Calculated properties

Crystal & Space group & Case & Method & Result \\
\hline
monoclinic Tl$_{2}$HgSe$_{2}$ & P2$_{1}$/c & neutral V$_{Se}$, calculated in a cell of 30 atoms & GW (G0W0 from r²SCAN) & calculated maximum gap around the Fermi energy 1.453 eV; calculated gap between the highest occupied and lowest unoccupied levels 1.453 eV \\
Ca2Pd2TeSeO12 & C2 & - & SevenNet-l3i5 (machine-learned potential) & cell volume per atom 13.3 Å³/atom \\